Simulation summary

With r²SCAN+rVV10, we obtain for AuO2Rb5S (P4/mmm, tetragonal) a mean electron mass of 1.00 electron masses.
Calculations on C6O2F4 (P21/c) with r²SCAN+rVV10 yield a mean electron mass of 2.60 electron masses.
With r²SCAN+rVV10, we obtain for manganese phosphorus triselenide (MnPSe3) (R-3, rhombohedral) a mean electron mass of 1.10 electron masses.
With DFT-r2SCAN, we obtain for CaMg14ZnO16 (P4/mmm) a mean electron mass of 0.38 electron masses.
With r²SCAN+rVV10, we obtain for RbSe4Tl2V (I-42m, tetragonal) a mean electron mass of 2.30 electron masses.
With DFT-r2SCAN, we obtain for N3Na2Re (Cmc2_1, orthorhombic) a mean electron mass of 2.60 electron masses.
With r²SCAN+rVV10, we obtain for Cl6HgIn2Np (R3, rhombohedral) a mean electron mass of 29.00 electron masses.
With DFT-r2SCAN, we obtain for calcium hexafluorosilicate (CaSiF6) (Fm-3m, cubic) a mean electron mass of 0.64 electron masses.
With DFT-r2SCAN, we obtain for InNa2O4Y (P2/m, monoclinic) a mean electron mass of 0.35 electron masses.
Calculations on Y4N2Te2Se (C2/m) with DFT-r2SCAN yield a mean electron mass of 0.59 electron masses.
With DFT-r2SCAN, we obtain for La2MgGeO6 (R-3) a mean electron mass of 2.00 electron masses.
Calculations on C40H28MnN2O6 (P-1) with r²SCAN+rVV10 yield a mean electron mass of 2.40 electron masses.
Calculations on Ba3LiO6Ta (R-3c, rhombohedral) with DFT-r2SCAN yield a mean electron mass of 0.94 electron masses.
With r²SCAN+rVV10, we obtain for C10H18N2O2 (P-1, triclinic) a mean electron mass of 12.00 electron masses.
Calculations on ZrMo2O8 (C2/m) with r²SCAN+rVV10 yield a mean electron mass of 1.10 electron masses.
With r²SCAN+U, we obtain for cobalt(III) phosphate (CoPO4) (Cmcm, orthorhombic) a mean electron mass of 11.00 electron masses.